DFT results

r2SCAN+D4 gives thiourea (CH4N2S) (Pnma, No. 62) (at 4 GPa) an electron band mass of 1.24 mₑ.
r2SCAN+SOC gives tetragonal NaAu3ZrTe4 (P-42m, No. 111) (-2.4% biaxial strain in the (100) plane) (remark: doubtful) an electron band mass of 0.57 mₑ.
DFT-r2SCAN gives Nb2MoO8 (Cmm2) an electron band mass of 1.53 mₑ.
DFT-HSE06 predicts that YTaN2O (P4mm) has an electron band mass of 0.30 mₑ.
DFT-PBEsol gives orthorhombic TiSTe (I2_12_12_1, No. 24) (remark: doubtful: the gap is so narrow that the bands may be inverted) an electron band mass of 1.30 mₑ.
PBEsol+D3(BJ) predicts that tetragonal LiHg2TlS4 (I-42m, No. 121) has an electron band mass of 0.11 mₑ.
rev-vdW-DF2 predicts that trigonal TiSnPtS6 (P3m1, No. 156) (on the lattice of ZrSnPtS6) (remark: doubtful: the gap is so narrow that the bands may be inverted) has an electron band mass of 0.99 mₑ.
TASK predicts that tetragonal SrGeTe2 (P4/mmm, No. 123) has an electron band mass of 0.10 mₑ.
DFT-HSE06 predicts that cubic SnHg3S4 (P-43m, No. 215) (+2% biaxial strain in the (001) plane, other dimensions held) (remark: doubtful) has an electron band mass of 0.64 mₑ.
DFT-PBEsol gives monoclinic Li2GeTe3 (Cc, No. 9) an electron band mass of 0.53 mₑ.
HSE06+D3 predicts that orthorhombic TeO2 (Ima2, No. 46) has an electron band mass of 0.53 mₑ.
HSE12 predicts that orthorhombic Be3ZnTe3S (Imm2, No. 44) (Cm order with 42% unlike pairs) has an electron band mass of 0.33 mₑ.
DFT-PBEsol predicts that monoclinic PbCd3S4 (Cm, No. 8) has an electron band mass of 0.50 mₑ.
rev-vdW-DF2 predicts that monoclinic BiAs7S12 (Pm, No. 6) has an electron band mass of 0.37 mₑ.
OFR2 gives monoclinic Ba2Ag2Te2Se (C2/m, No. 12) an electron band mass of 0.51 mₑ.
DFT-r2SCAN predicts that rhombohedral PbMgSSe (R3m, No. 160) (R3m order with 25% unlike pairs) has an electron band mass of 0.60 mₑ.